## gaseous C2H5I, name: iodoethane
binary-encounter-Bethe (BEB) theory on G0W0 levels//ωB97X-D3(BJ) results
remark: this method missed its lab check
maximum total electron ionization cross section σ_max: 11.6 Å²

## polar o-Hf0.75Zr0.25O2 with 12.5% of the cations replaced by Ga and 3.12% of the O sites left vacant as compensation, stress-free, one quasi-random Hf21Zr7Ga4O62 cell, single domain, axis 1 the long one and 3 along the polarization as counted from fluorite
LDA results
remark: not checked against measurements
piezoelectric stress constant e33: -1.43 C m⁻²
piezoelectric stress constant e31: -1.17 C m⁻²
piezoelectric stress constant e32: -1.57 C m⁻²
piezoelectric stress constant e15: -0.08 C m⁻²
piezoelectric stress constant e24: 0.74 C m⁻²

## alpha-quartz silica [No. 154], (Al_Si + Zr_Si) complex, charge 0, spin 1/2, about C1 symmetry, nucleus: Si with 4 O at 1.60 to 1.62 Å, 5.45 Å from the atom with the most spin
DD-PBE0 on HSE06 geometries results
remark: HSE06, which gave the structure, may spread the hole too far
Voronoi spin population of the atom: 0.000 electrons

## ordered Mg0.125Zn0.875Se [No. 216], C_i, an ordered alloy
r2SCAN results
carbon Bader net charge at a total defect charge of +2: -0.62 e
carbon Bader net charge at a total defect charge of +1: -0.74 e
carbon Bader net charge at a total defect charge of 0: -0.84 e
carbon Bader net charge at a total defect charge of -1: -0.92 e

## Ru(Me-amd)2(CO)2 adsorbed on Ru(0001), Me-amd: N,N'-dimethylacetamidinate
detailed balance with unit sticking on rev-vdW-DF2 results
remark: this method missed its lab check on binding energies
log10 of the rate constant for desorption in s⁻¹ at 200 °C: -25.3
log10 of the rate constant for desorption in s⁻¹ at 300 °C: -16.6
log10 of the rate constant for desorption in s⁻¹ at 400 °C: -10.4

## amorphous In-Ga oxide (In:Ga = 1:2), O atom (bonded to 2 In and 1 Ga; 3.62 Å from the defect) at an O vacancy (charge 0; the missing O was bonded to 3 In and 1 Ga; nearest metals In at 1.7 Å, Ga at 2.1 Å, In at 2.3 Å, In at 2.4 Å and Ga at 3.0 Å)
r2SCAN results
remark: such values missed their lab check; a learned potential made the glass
¹⁷O quadrupolar coupling constant C_Q: 4.31 MHz
electric field gradient asymmetry parameter: 0.33

## gas-phase formation of Ta(CH3O)2(NH2)3 and CH3OH from Ta(CH3O)3(NH2)2 and NH3 by protonolysis
ωB97M-V//ωB97X-D3(BJ) results
remark: this method missed its lab check on activation energies; the saddle lies below the separated products
activation enthalpy at 298 K relative to the separated reactants on the singlet surface: 34.4 kJ mol⁻¹

## a-InGaZnO4 model prepared by cooling at 270 K/ps, O atom (of a hydroxyl; neighbours Ga at 1.93 Å (which has 4 O), Zn at 2.00 Å (4 O), Ga at 2.29 Å (5 O); H at 0.968 Å; 0.97 Å from the defect) at interstitial H (charge +1; as a hydroxyl; nearest metals Ga at 2.5 Å, Zn at 2.5 Å, Ga at 2.7 Å, Ga at 3.4 Å and In at 3.4 Å), 1 eV broadening, energy scale calibrated to ZnO's measured peak
r2SCAN with a full core hole results
remark: not checked against measurements; a learned potential made the glass
X-ray absorption cross-section σ at O K-edge peak 1 of 3: 1.48 Mb
X-ray absorption cross-section σ at the 2nd of 3 O K-edge peaks: 0.69 Mb
maximum cross-section of the 3rd of 3 peaks in the O K-edge absorption spectrum: 0.39 Mb

## amorphous In-Ga-Zn oxide (In:Ga:Zn = 2:3:1), Ga atom (bonded to 5 O; to 4 O without the defect; 2.72 Å from the defect) at interstitial H (charge +1; as a hydroxyl; nearest metals Ga at 2.4 Å, Ga at 2.7 Å, Ga at 2.7 Å, Ga at 3.4 Å and In at 3.5 Å)
r2SCAN results
remark: not checked against measurements; a learned potential made the glass; without the cell's charged background, about 0.2 eV higher per unit of positive charge; with the core hole its sign may differ
initial-state Ga 1s core-level binding energy shift relative to the Ga average in the defect-free film: 0.34 eV
initial-state ΔBE(Ga 1s) vs. the same atom without the defect: 0.23 eV

## C [Fd-3m], vanadium (V, which isn't a vacancy) on C's site, charge 0, spin 1/2, about D2d symmetry, nucleus: C with 4 C at 1.54 to 1.56 Å, 2.97 Å from the atom with the most spin, mean of 4 alike
HSE06 results
¹³C hyperfine A-tensor eigenvalue closest to zero: 0.19 MHz
intermediate-magnitude principal value of the ¹³C hyperfine tensor: -1.86 MHz
¹³C hyperfine tensor eigenvalue with the largest absolute value: -2.01 MHz
core-polarization contribution to the ¹³C isotropic hyperfine coupling constant: 0.18 MHz

## bare GaN(10-10), ordered monolayer of the phosphonic acid C7H9O3P (R-PO(OH)2 → RPO3H* + H*, R = benzyl, H* on a surface anion), 3.04 molecules per nm², 1 per cell
rev-vdW-DF2 results
remark: not checked against measurements; protons moved, so the layer isn't quite the equation's product
SAM formation energy per molecule vs the unfunctionalized surface and gas-phase precursor (negative if exothermic): -5.54 eV
monolayer formation energy per unit area from the uncoated surface and the gas (negative if favourable): -16.9 eV/nm²

## Ru2Si [No. 62], (C_i + V_Ru) complex, vacancy on the 4c Ru site whose nearest neighbor is Si at 2.44 Å, in another hole beside the vacant site
PBEsol + defect scattering theory results
remark: not checked against measurements; less reliable, as a host atom has left its site
Δρ0,avg/c in the dilute limit: 67.1 μΩ cm per at.%

## zinc-blende gallium phosphide, Os_Ga, charge 0, spin 1/2, about C3v symmetry, nucleus: P with 1 Os at 2.30 Å and 3 Ga at 2.37 Å, 2.3 Å from the atom with the most spin
DD-PBE0 on HSE06 geometries results
Voronoi spin population of the atom: 0.111 electrons

## H transfer from adsorbed SiH3Cl to the surface, leaving adsorbed SiH2Cl, on Si-terminated C54-TiSi2(111) already bearing 1.7 C6H6 per square nanometer, 1.82 nm² cell
r2SCAN+rVV10//rev-vdW-DF2 results
remark: not checked against measurements; a pose with a barely broken bond is lower; an adsorbed state may be short-lived
ΔEr (each adsorbed species calculated separately): -0.46 eV

## amorphous Sc2O3, one H2 molecule, at one cell's bottleneck, in a ring of 4 Sc and 4 O atoms, centred 1.4 Å from the nearest atom of the undisturbed glass, closest contact H to O 1.59 Å
rev-vdW-DF2 on r2SCAN+rVV10 geometries results
remark: not checked against measurements; a learned potential made the glass; bonds of the glass change; for the intact gas, which may also react with the glass; a lower path may be missing
overall permeation barrier along the optimal minimum-energy path (MEP) through the glass, referenced to the isolated gas species: 2.05 eV
diffusion barrier (highest point on the lowest-barrier path through the glass, relative to the lowest-energy site): 1.85 eV

## hydroxylated (0001) surface of α-Al2O3 with a bridging OH density of 15.3 nm⁻², N atom (in a molecule with no bond to the surface; bonded to C and W; one of 2 alike) of intact adsorbed W(NtBu)2(NMe2)2, coverage 0.73 per nm²
r2SCAN+rVV10 results
d_N-C: 1.44 Å
d_N-W: 1.77 Å
height relative to the topmost heavy atom of the surface before adsorption: 4.3 Å